DFT results

Within ωB97M-V//ωB97X-D3(BJ), the gas-phase dissociative ionization e⁻ + SiHMe2Cl → SiHMe2⁺ + Cl + 2 e⁻ (remark: not checked against measurements) is found to have a thermodynamic energy threshold E_thr at 0 K of 11.59 eV.
GaH⁻ formation through loss of neutral AsH3 in DEA to gaseous GaH(AsH3) was studied in ωB97M-V//ωB97X-D3(BJ) (remark: not checked against measurements), where its thermodynamic energy threshold E_thr at 0 K equals 0.10 eV.
Within ωB97M-V//ωB97X-D3(BJ), the gas-phase electron-impact dissociative ionization FeBr(CO)2 + e⁻ → Br⁺ + Fe(CO)2 + 2e⁻ (remark: not checked against measurements; the double hybrid and the other functionals disagree; a ground state's spin is unsure) is found to have a thermodynamic energy threshold E_thr at 0 K of 15.37 eV.
Within B2GP-PLYP-D3(BJ)//ωB97X-D3(BJ), the gas-phase dissociative electron attachment e⁻ + HNEt2 → NHEt⁻ + C2H5 (parent molecule: diethylamine) (remark: not checked against measurements) is found to have a thermodynamic energy threshold E_thr at 0 K of 2.85 eV.
Within r2SCAN-D4//ωB97X-D3(BJ), the gas-phase ion-pair formation e⁻ + Ru(allyl)I(CO)2 → RuI(CO)2⁻ + allyl⁺ + e⁻ (remark: not checked against measurements) is found to have a thermodynamic energy threshold E_thr at 0 K of 7.88 eV.
the gas-phase ion-pair formation e⁻ + GeH2MeCl → GeH2Cl⁻ + CH3⁺ + e⁻ was studied in B2GP-PLYP-D3(BJ)//ωB97X-D3(BJ) (remark: not checked against measurements), where its thermodynamic energy threshold E_thr at 0 K equals 10.88 eV.
the formation of the CF2CHO⁺/F⁻ ion pair in electron collisions with free CF3CHO molecules (parent molecule: trifluoroacetaldehyde) was studied in r2SCAN-D4//ωB97X-D3(BJ) (remark: not checked against measurements), where its thermodynamic energy threshold E_thr at 0 K equals 10.70 eV.
Within ωB97M-V//ωB97X-D3(BJ), the gas-phase ion-pair formation e⁻ + HfO(OH)2 → Hf(OH)2⁺ + O⁻ + e⁻ (remark: not checked against measurements) is found to have a thermodynamic energy threshold E_thr at 0 K of 11.97 eV.
the gas-phase dissociative electron attachment e⁻ + PMe2(NCO) → PMe(NCO) + CH3⁻ was studied in PBE0-D3(BJ)//ωB97X-D3(BJ) (remark: not checked against measurements), where its thermodynamic energy threshold E_thr at 0 K equals 3.01 eV.
the gas-phase dissociative electron attachment e⁻ + PMe2(OSiMe3) → PMe(OSiMe3)⁻ + CH3 was studied in r2SCAN-D4//ωB97X-D3(BJ) (remark: not checked against measurements), where its thermodynamic energy threshold E_thr at 0 K equals 2.31 eV.
the gas-phase electron-impact dissociative ionization CH2Cl2 + e⁻ → H⁺ + CHCl2 + 2e⁻ was studied in r2SCAN-D4//ωB97X-D3(BJ), where its thermodynamic energy threshold E_thr at 0 K equals 17.41 eV.
Within CCSD(T)//ωB97X-D3(BJ), the gas-phase dissociative ionization e⁻ + MgEt(OH) → MgEt⁺ + OH + 2 e⁻ (remark: not checked against measurements) is found to have a thermodynamic energy threshold E_thr at 0 K of 11.21 eV.